r²SCAN+rVV10 predicts that W3Te4(10-11) in R-3 (14.1 Å thick film) has a vacuum work function of 5.03 eV.
r²SCAN+SOC predicts that the (100) surface of WTiSiGe3 in C2 (8.4 Å film) has a vacuum work function of 4.57 eV.
vdW-DF3-opt2 gives MoGeSi(101) in P4/nmm (12.4 Å thick film) a vacuum work function of 5.05 eV.
HSE06 gives the (10-11) surface of AuAg in P-3m1 (9.6 Å film) (remark: doubtful) a vacuum work function of 4.66 eV.
vdW-DF-cx gives YAlC(110) in Cmcm (16.2 Å thick film) a vacuum work function of 3.38 eV.
rVV10 gives UB12(001) in Fm-3m (7.4 Å thick film) a vacuum work function of 5.32 eV. In experiments on UB12 (Fm-3m), the work function is 2.96 eV (298 K).
MVS gives Pd5Au(100) in C2/m (6.8 Å thick film) a vacuum work function of 5.17 eV.
LDA gives Mg5Zn(11-20) in P-6m2 (9.4 Å thick film) a vacuum work function of 3.05 eV.